1. Nb2N (No. 162), In interstitial migration: r²SCAN (remark: not checked against measurements; a lower, disordered structure isn't counted) Em in the (001) plane 0.77 eV, Em (3D) 2.01 eV, dissolution energy of In at the rate-limiting saddle point (reference: bulk indium) 9.27 eV, E_int − E_min, with E_int for the true interstitial and E_min for the lowest-energy form, on a host site 0.16 eV, activation energy for migration as a true interstitial, with no stop on a host atom's site 0.61 eV
2. MoC (No. 187), Ir diffusion by exchange with a vacancy, on the Mo sublattice, in a pair with one Mo vacancy: PBEsol on r2SCAN geometries (remark: not checked against measurements; activation energies built on it missed their lab check) energy barrier for migration parallel to [001] 3.66 eV, upper bound on the barrier to 3D long-range migration, Em 4.05 eV, peak energy of the highest impurity–vacancy exchange step, measured from the most strongly bound impurity–vacancy pair 2.01 eV
3. NbSi2 (No. 180), vanadium interstitial migration: r²SCAN (remark: not checked against measurements) Em (3D) 1.10 eV, dissolution energy of V at the rate-limiting saddle point (reference: bulk vanadium) 4.40 eV
4. Ti2N (No. 136), Re interstitial migration: PBEsol on r2SCAN geometries (remark: not checked against measurements; a lower, disordered structure isn't counted) energy barrier for migration parallel to [001] 0.16 eV, Em (3D) 0.57 eV, dissolution energy of Re at the rate-limiting saddle point (reference: bulk rhenium) 6.18 eV
5. AlTi2N (No. 194), In interstitial migration: PBEsol on r2SCAN geometries (remark: not checked against measurements) Em in the (001) plane 0.87 eV, upper bound on the barrier to 3D long-range migration, Em 12.11 eV, dissolution energy of In at the rate-limiting saddle point (reference: bulk indium) 3.45 eV
6. Mo3Si (No. 223), La diffusion by exchange with a vacancy, on the Mo sublattice, in a pair with one Mo vacancy: r²SCAN (remark: not checked against measurements; activation energies built on it missed their lab check) energy barrier for migration parallel to [010] 4.98 eV, upper bound on the barrier to 3D long-range migration, Em 5.41 eV, peak energy of the highest impurity–vacancy exchange step, measured from the most strongly bound impurity–vacancy pair 4.98 eV
7. Ti3SiC2 (No. 194), Mo diffusion by exchange with a vacancy, on the Si sublattice, in a pair with one Si vacancy: RPBE on r2SCAN geometries (remark: not checked against measurements; activation energies built on it missed their lab check) Em in the (001) plane 0.93 eV, peak energy of the highest impurity–vacancy exchange step, measured from the most strongly bound impurity–vacancy pair 0.93 eV
8. RhSi (No. 62), Fe interstitial migration, b is the shortest and c the longest lattice vector: RPBE on r2SCAN geometries (remark: not checked against measurements) energy barrier for migration parallel to [010] 1.40 eV, Em in the (100) plane 1.75 eV, Em (3D) 1.96 eV, dissolution energy of Fe at the rate-limiting saddle point (reference: bulk iron) 3.40 eV
9. Ir (No. 225), K diffusion by exchange with a vacancy, on the Ir sublattice, in a pair with one Ir vacancy: PBEsol on r2SCAN geometries (remark: not checked against measurements) Em (3D) 2.67 eV, peak energy of the highest impurity–vacancy exchange step, measured from the most strongly bound impurity–vacancy pair 0.13 eV, vacancy–solute binding energy, positive for attraction 0.69 eV
10. N interstitial transport along the (131) twin in C54-structured TiSi2, lattice parameters labelled so that a < b < c: RPBE (remark: not checked against measurements) migration activation energy Ea,m parallel to [10-1] 1.56 eV, migration barrier in the plane, perpendicular to [10-1] 1.83 eV, lowest activation energy for migration along the boundary minus that in the bulk 0.74 eV, migration barrier in the easiest direction minus the bulk's, plus the segregation energy -0.23 eV
11. AlTa2C (No. 194), Hf diffusion by exchange with a vacancy, Hf substituting for Al together with an Al vacancy as the initial state, whose lowest-energy solute-vacancy complex places Hf on an Ta site: PBEsol on r2SCAN geometries (remark: not checked against measurements; activation energies built on it missed their lab check) Em in the (001) plane 1.24 eV, peak energy of the highest impurity–vacancy exchange step, measured from the most strongly bound impurity–vacancy pair 1.24 eV
12. TaB2 (No. 191), Ag diffusion by exchange with a vacancy, on the Ta sublattice, in a pair with one Ta vacancy: PBEsol on r2SCAN geometries (remark: not checked against measurements; an upper bound; activation energies built on it missed their lab check) Em in the (001) plane 5.88 eV, upper bound on the barrier to 3D long-range migration, Em 8.28 eV, peak energy of the highest impurity–vacancy exchange step, measured from the most strongly bound impurity–vacancy pair 0.32 eV